Calculated properties

r2SCAN+rVV10 run on single Si-for-B substitution adjacent to adsorbed atomic hydrogen in a monolayer of hexagonal BN in vacuum (remark: depends on the cell's size; not checked against measurements) finished: formation energy when neutral (from diamond-structure Si, H2 gas and α-B) = 1.19 eV
rev-vdW-DF2 run on (OH)_Te in free-standing monolayer GaTe (remark: not checked against measurements) finished: formation energy when neutral (from O2 gas, H2 gas and solid Te) = -1.05 eV
HSE06 run on Sn adsorbed on a freestanding phosphorene monolayer (remark: not checked against measurements) finished: neutral defect formation energy (α-tin reference) = 1.67 eV
HSE06 run on Pt adatom defect on a suspended 1T-PtS2 monolayer (remark: a hybrid suits the metal reservoir poorly; not checked against measurements) finished: E^f[D^0] with fcc Pt as the Pt reservoir = 2.27 eV, E_f (q = 0, Pt-rich) = 2.27 eV, E_f (q = 0, S-rich) = 3.70 eV
rev-vdW-DF2 run on K adatom defect on a suspended 1T-HfSe2 monolayer (remark: depends on the cell's size; not checked against measurements) finished: neutral-state formation energy with body-centred cubic potassium as the reference phase = -1.75 eV
rev-vdW-DF2 run on niobium adatom on a free-standing trigonal-prismatic (2H) WSe2 monolayer (remark: the same atoms are lower as another defect; not checked against measurements) finished: neutral-state formation energy with body-centred cubic niobium as the reference phase = 5.33 eV
HSE06 run on Cr on Mo's site beside an adatom of H in free-standing monolayer 2H-MoSe2 (remark: the same atoms are lower as another defect; a hybrid suits the metal reservoir poorly; a lower bound, as the guest's own compounds aren't counted; not checked against measurements) finished: ΔE_f(q = 0) at the Mo-rich limit, with μ_Cr set by Cr(bcc) and μ_H by H2(g) = 2.22 eV, ΔE_f(q = 0) at the Se-rich limit, with μ_Cr set by Cr(bcc) and μ_H by H2(g) = -0.09 eV
rev-vdW-DF2 run on As on Ga's site in free-standing monolayer GaS (remark: not checked against measurements) finished: charge-neutral formation energy, solid As and solid Ga references = 2.49 eV